First-principles data

Within HISS, a threefold-coordinated Si with two O and one Si neighbours and an unpaired dangling bond, near the SiO2/Si(110) interface (1.4 Å into the amorphous SiO2 from interface 1, total charge -1, reaction: Si-H + H in a bond of the channel → bare Si + H2) (remark: one path at one site in one model; the bonds that change differ from those named; the products have a lower arrangement; the same calculation in HSE06 missed its lab check) is found to have an E_TS − E_FS of 0.69 eV and a ΔE_rxn of 1.29 eV.
Within HSE06-D3(BJ)//r2SCAN+rVV10, the reaction Si2H6(g) → Si2H5* + H* (dissociative adsorption) at two neighbouring rebonded atoms at a step's foot (bare Si and bare Si) on bare Si(001)-(2×1) surface with rebonded SB steps (4.73 nm² surface cell) (remark: r2SCAN+rVV10 missed its lab check on barriers; a structure isn't fully relaxed; the steps were kept buckled, though a level form with spins is lower in some methods) is found to have an energy barrier of the reverse step of 1.99 eV.
The etch step *HfF4 + HF(g) → *HfF4-F + H (on 1 O) (HF splitting its H-F bond) on am-HfO2 with 6.7 F per nm² of surface (seven-coordinate hafnium site, initial bond distances 1.96, 2.03, 2.03 Å to oxygen and 2.16, 2.18, 2.25, 2.43 Å to fluorine, 1.19 nm² cell) was studied in rev-vdW-DF2//r2SCAN+rVV10 (remark: not checked against measurements; a barrierless path may exist; a higher saddle may lie on the way; one patch of a glass that a learned potential made; one site of one small amorphous model; other bonds change too; the product isn't quite the equation's; the saddle covers only a later part of the step; the saddle covers only part of the step; the surface is metastable, as it has a lower form), where its E_b,rev equals 0.09 eV.
Within r2SCAN+rVV10, the etch step *Ti + *OH + HF(g) + H2O(g) → *Ti-F + H2O(g) + H2O(g) (HF turning OH into H2O, with H2O as the proton's relay) on hydroxylated anatase TiO2(001), with 4.7 terminal OH per nm² (1.28 nm² cell) (remark: not checked against measurements; other bonds change too) is found to have a transition-state energy relative to the adsorbed products of 0.45 eV and an E_a,overall (largest rise from any state to a later one, incl. desorption) of 1.14 eV.
The reaction NH3(g) → NH2* + H* (dissociative adsorption; NH2 goes to the Al atom and H to the N atom) at two bonded surface atoms (bare Al and bare N) on GaN(10-10) clean surface (1.32 nm² surface cell) was studied in RPBE//r2SCAN+rVV10 (remark: r2SCAN+rVV10 missed its lab check on barriers; a state may be no true minimum), where its energy barrier of the reverse step equals 1.08 eV.
Within r2SCAN, vacant O site near the boundary between Al2O3 and GaN(0001) (0.8 Å into the amorphous Al2O3 from interface 1, the Ga face, (0001), of GaN against Al2O3, total charge +1, reaction: H in the O vacancy → the vacancy + H on a nearby anion) (remark: one path at one site in one model; the products have a lower arrangement; not checked against measurements) is found to have an E_TS − E_FS of 0.63 eV and a ΔE_rxn of 1.85 eV.
Within r2SCAN+rVV10, the etch step (*O)3Hf(OH) + HCl(g) → (*O)3HfCl + H2O(g) (HCl replacing OH; Hf in place of the reacting Si atom) on (101) surface of α-cristobalite SiO2 with a single-silanol density of 4.9 nm⁻² (1.63 nm² surface cell) (remark: this method missed its lab check on barriers; a higher saddle may lie on the way; the saddle covers only a later part of the step; the saddle covers only part of the step) is found to have a backward activation energy E_a,b (adsorbed products as reference) of 0.11 eV.
Within HSE06-D3(BJ)//r2SCAN+rVV10 with a ωB97M-V cluster correction, the etch step (*Si)GeCl3 → *SiCl + GeCl2(g) (GeCl2 leaving; once the site has reacted with 2 HCl) on Si0.5Ge0.5(100)-(2×1):Cl (one Cl per dimer atom) (Ge center with initial d(Ge–Cl) = 2.15, 2.16, 2.16 Å and d(Ge–Si) = 2.45 Å, breaking both the 2.16 and 2.45 Å bonds, cell area 1.22 nm²) (remark: r2SCAN+rVV10 missed its lab check on barriers; includes the strain of a crowded layer; may include the relief of strain in an etched pit; one random arrangement of the alloy) is found to have a backward activation energy E_a,b (adsorbed products as reference) of 1.31 eV.
regular network O atom close to the interface of amorphous Al2O3 on amorphous InGaZnO4 (1.6 Å into the amorphous InGaZnO4 from interface 2, total charge +1, reaction: O-H → H on another O, sought towards the channel's middle) was studied in r2SCAN (remark: one path at one site in one model; an end point may not be fully relaxed; may include a change elsewhere in the stack; the products have a lower arrangement; not checked against measurements), where its E_TS − E_FS equals 0.46 eV.
The etch step *AlCl + *OH + HCl(g) → *AlCl-Cl + H2O(g) (HCl turning OH into H2O) on chlorinated α-Al2O3(0001), with 5.1 terminal Cl and 5.1 bridging OH per nm² (1.37 nm² surface cell) was studied in HSE06-D3(BJ)//r2SCAN+rVV10 (remark: not checked against measurements; the product is barely a minimum), where its transition-state energy relative to the adsorbed products equals 0.02 eV.
Within r2SCAN, a normal Si-Si linkage near the interface of Si-lattice-matched strained Si0.75Ge0.25(001) with SiO2 (1.6 Å into the Si0.75Ge0.25 from interface 1, total charge 0, reaction: Si-Si + H2 → Si-H + H-Si) (remark: one path at one site in one model; not checked against measurements) is found to have an E_TS − E_FS of 1.58 eV.
Within RPBE//r2SCAN+rVV10, the etch step (*Ge)GeF3 + HCl(g) → *GeH + GeClF3(g) (HCl breaking the last Ge-Ge back bond; once the site has reacted with 2 HF) on Ge(100)-(2×1):H with one H per dimer atom (1.28 nm² surface cell) (remark: r2SCAN+rVV10 missed its lab check on barriers; may include the relief of strain in an etched pit; other bonds change too) is found to have an energy barrier for the reverse reaction, starting from an intermediate of 0.56 eV.
Within RPBE, a Ga dangling bond with two As and one O back-bond near the Al2O3/Ga-terminated GaAs(001) interface (0.5 Å into the GaAs from interface 2, the lower cation-terminated (001) face of GaAs against Al2O3, total charge 0, reaction: Ga• + NH3 → Ga-NH2 + H) (remark: one path at one site in one model; the released atom ends up bonded, not free; not checked against measurements) is found to have an E_TS − E_FS of 0.28 eV.
a regular O atom near the interface of amorphous Al2O3 on β-Ga2O3(-201) (5.0 Å into the amorphous Al2O3 from interface 1, total charge +1, reaction: O-H → H on another O, sought towards the channel's middle) was studied in HISS (remark: one path at one site in one model; the products have a lower arrangement; not checked against measurements), where its E_TS − E_FS equals 0.63 eV and its ΔE_rxn equals 0.36 eV.
O vacancy near the amorphous HfO2/amorphous SiO2 interface (2.0 Å into the amorphous HfO2 from interface 1, total charge 0, reaction: among the atoms of the O vacancy + H2, a step that breaks Hf-H, Hf-O, Hf-H, Hf-O, Hf-O and Hf-H and forms Hf-O, Hf-H, Hf-O, Hf-O, Hf-O, Hf-O, Hf-H, Hf-H and O-Si) was studied in r2SCAN+rVV10 (remark: one path at one site in one model; a more direct path may be much lower; may include a change elsewhere in the stack; a doubtful saddle; no saddle lies above both ends; not checked against measurements), where its E_TS − E_FS equals 1.15 eV.
an N dangling bond (backed by two Si) near the interface of Si2N2O on Si(001) (4.6 Å into the amorphous Si2N2O from interface 1, total charge 0, reaction: N• + H2 → N-H + H) was studied in HISS (remark: one path at one site in one model; not checked against measurements), where its E_TS − E_FS equals 0.62 eV.